compound	symmetry	method	result
rhombohedral Fe8TaZr3	R3m, No. 160	r2SCAN with spin–orbit coupling	tantalum orbital moment m_orb for S ∥ c 0.007 μB; Ta orbital moment for magnetization along the a axis -0.004 μB
monoclinic As2Ca2Co2N	C2/m, No. 12	r2SCAN with spin–orbit coupling	Co orbital moment for magnetization along [0.23 1 −0.05] 0.076 μB; As orbital moment for magnetization along [0.23 1 −0.05] 0.001 μB; Co orbital moment for magnetization along [0.18 0.44 1] 0.076 μB; As orbital moment for magnetization along [0.18 0.44 1] -0.003 μB
tetragonal Al2FeGaLa	P4/mmm, No. 123	r2SCAN with spin–orbit coupling	Fe orbital moment for magnetization along the b axis 0.036 μB; Fe orbital moment for magnetization along the a axis 0.034 μB
WFeRhPt	I-4m2	r2SCAN with spin–orbit coupling	tungsten orbital moment m_orb for S ∥ c 0.035 μB; rhodium orbital moment m_orb for S ∥ c -0.006 μB; W orbital moment for magnetization along the a axis -0.004 μB
Ti2VIr	P4/mmm	r2SCAN with spin–orbit coupling	iridium orbital moment m_orb for S ∥ c -0.007 μB
orthorhombic FeSc3	Immm, No. 71	r2SCAN with spin–orbit coupling	Fe orbital moment for magnetization along the a axis 0.047 μB; Fe orbital moment for magnetization along [0 1 −0.28] 0.041 μB
monoclinic Al9Fe3Y	C2/m, No. 12	r2SCAN with spin–orbit coupling	Y orbital moment for magnetization along the b axis -0.005 μB; Y orbital moment for magnetization along [0.96 0 1] -0.009 μB
tetragonal CoMnTi4	P4/mmm, No. 123	r2SCAN with spin–orbit coupling	manganese orbital moment m_orb for S ∥ c 0.005 μB; Mn orbital moment for magnetization along the a axis 0.005 μB; Co orbital moment for magnetization along the a axis 0.038 μB
orthorhombic AcCsMnSe3	Cmcm, No. 63	r2SCAN with spin–orbit coupling	Mn orbital moment for magnetization along [0.06 1 0] 0.020 μB; μ_orb of Mn (spins ∥ [1 0 0]) 0.018 μB
monoclinic FeIn2Na3O6	C2/m, No. 12	r2SCAN with spin–orbit coupling	Fe orbital moment for magnetization along [1 0.90 −0.18] 0.016 μB; μ_orb of Fe (spins ∥ [1 −1 −3]) 0.016 μB
cubic Br6Cl2MnNa6	Fm-3m, No. 225	r2SCAN with spin–orbit coupling	manganese orbital moment m_orb for S ∥ c 0.012 μB; Mn orbital moment for magnetization along the a axis 0.012 μB
orthorhombic Hf4MnN2	Cmcm, No. 63	r2SCAN with spin–orbit coupling	Mn orbital moment for magnetization along the a axis -0.010 μB